Calculated properties

the bcc Mo(110) / 15 atomic planes of Ta-terminated rock-salt TaN(111) / bcc Mo(110) junction (listed from the bottom up, matched at 6:5:6 surface cells, strained by up to 0.9%, each crystal's close-packed rows turned from the last one's by 19° then 19°) was studied in PBEsol (remark: the same calculation in r2SCAN missed its lab check; an idealized interface; a layer is distorted or partly rebuilt), where its work of adhesion (between the TaN and the upper Mo) equals 5.43 J/m². the W-terminated WC-type WC(0001) / bcc W(110) junction (bottom-to-top order, commensurate at 14:15 surface unit cells, ≤1.4% strain, close-packed directions aligned) was studied in r2SCAN (remark: this method missed its lab check; an idealized interface), where its work of adhesion (between the lower WC and the upper W) equals 5.98 J/m². Within PBEsol, the fcc Cu(111)/CsCl-type NiAl(110) interface (layers listed bottom to top, 16:8 commensurate supercell, up to 2.6% strain, close-packed directions misaligned by 10° between successive crystals) (remark: the same calculation in r2SCAN missed its lab check; an idealized interface) is found to have a work of adhesion (between the lower Cu and the upper NiAl) of 2.90 J/m². the coincidence interface of RuAl(110) with Ti(0001) (domain matching at 10:18 surface unit cells, 5.3° twist, Ti carrying strains of -2.2% and -4.2%) was studied in RPBE (remark: the same calculation in r2SCAN missed its lab check; an idealized interface; the partner is strained, as a thick film wouldn't be; its electronic or magnetic state is unsure), where its work of adhesion equals 4.19 J/m². Within PBEsol, the Ta-terminated rock-salt TaN(111) / C11b MoSi2(110) junction (layers listed bottom to top, 7:3 commensurate supercell, up to 2.6% strain, close-packed directions misaligned by 19° between successive crystals) (remark: the same calculation in r2SCAN missed its lab check; an idealized interface) is found to have a work of adhesion (between the lower TaN and the upper MoSi2) of 4.98 J/m². Within PBEsol, the fcc Cu (bottom) / fcc Rh (top) interface on (001) planes (layers listed bottom to top, 10:9 commensurate supercell, up to 0.4% strain, close-packed directions misaligned by 18° between successive crystals) (remark: the same calculation in r2SCAN missed its lab check; an idealized interface) is found to have a work of adhesion (between the lower Cu and the upper Rh) of 3.55 J/m². Within PBEsol, the fcc Cu(001) / 4 atomic planes of rock-salt TiN(001) / fcc Cu(001) junction (films in order from the bottom, supercell of 13/10/13 surface cells, strained ≤ 2.4% to match, close-packed rows of each film at 15° then 15° to those of the film below) (remark: the same calculation in r2SCAN missed its lab check; an idealized interface) is found to have a work of adhesion (between the TiN and the upper Cu) of 1.42 J/m². Within r2SCAN, the hcp Ru(0001) / Al2Mo-terminated R-3c Al5Mo(0001) junction (listed from the bottom up, matched at 3:1 surface cells, strained by up to 2.3%, close-packed rows parallel) (remark: this method missed its lab check; an idealized interface) is found to have a work of adhesion (between the lower Ru and the upper Al5Mo) of 4.75 J/m². Within rev-vdW-DF2, the coincidence interface of Si-terminated CoSi2(111) with two sheets of graphene (graphene strained by 0.1% and 0.1% to fit a 3:7 surface-cell match at 10.9° rotation) (remark: the same calculation in r2SCAN missed its lab check; an idealized interface) is found to have a work of adhesion of 0.34 J/m². Within RPBE, the coincidence interface of Al3Sc(111) with N-terminated TiN(111) (lattices matched 1:4 by surface cells, in-plane rotation 0°, TiN lattice strained to fit by -3.4% and -3.4%) (remark: the same calculation in r2SCAN missed its lab check; an idealized interface; the partner is strained, as a thick film wouldn't be; the parted face is only metastable) is found to have a work of adhesion of 3.75 J/m². Within RPBE+D4, Rh(111) under a methylated silica monolayer that faces it with 4 hydroxyl groups per Si8O12 cell (low-k dielectric model) (remark: not checked against measurements; an idealized interface; its dispersion energy is unsure) is found to have a work of adhesion of 0.47 J/m². the fcc Cu(111) / 4 atomic planes of fcc Ir(111) / fcc Cu(111) junction (lowest layer named first, shared in-plane supercell holding 13:12:13 surface cells, peak strain 2.1%, angle between close-packed rows across the lower interface 16°, across the upper 16°, metal on both sides oriented alike) was studied in PBEsol (remark: the same calculation in r2SCAN missed its lab check; an idealized interface), where its work of adhesion (between the Ir and the upper Cu) equals 3.50 J/m². the hcp Ru(0001) / I4/mmm Pt2Si(112) junction (listed from the bottom up, matched at 15:4 surface cells, strained by up to 1.9%, close-packed rows parallel) was studied in r2SCAN (remark: this method missed its lab check; an idealized interface), where its work of adhesion (between the lower Ru and the upper Pt2Si) equals 3.38 J/m². Within rev-vdW-DF2, the fcc Ir(111) / one sheet of 2H-TaS2 / fcc Ir(111) junction (listed from the bottom up, matched at 13:9:13 surface cells, strained by up to 1%, each crystal's close-packed rows turned from the last one's by 14° then 14°, the two leads twinned, taking the sheet's zigzag rows) (remark: the same calculation in r2SCAN missed its lab check; an idealized interface) is found to have a work of adhesion (between the 2H-TaS2 and the upper Ir) of 1.47 J/m². Within PBEsol, the rock-salt TiC(001) / hcp Ru(0001) junction (layers listed bottom to top, 10:15 commensurate supercell, up to 1.3% strain, close-packed directions misaligned by 4° between successive crystals) (remark: the same calculation in r2SCAN missed its lab check; an idealized interface) is found to have a work of adhesion (between the lower TiC and the upper Ru) of 3.56 J/m². Within RPBE, the coincidence interface of NiAl(110) with O-terminated α-quartz SiO2(0001) (matched at 15:8 surface cells, rotated by 30°, SiO2 strained by 2.9% and 0.8%) (remark: the same calculation in r2SCAN missed its lab check; an idealized interface; a lower structure may exist; the partner has distorted; the bare oxygen-rich face may have a lower form) is found to have a work of adhesion of 4.00 J/m².